Simulation summary

| Compound | Symmetry | Functional | Remark | Result |
|---|---|---|---|---|
| orthorhombic Ga5As4Bi | Imm2, #44 | PET-OMat-S (machine-learned potential) | without LO-TO splitting | highest optical phonon frequency at Γ 245 cm⁻¹ |
| monoclinic Ge6S2SeTe3 | C2/m, #12 | DFT-PBEsol | - | bulk modulus 62 GPa |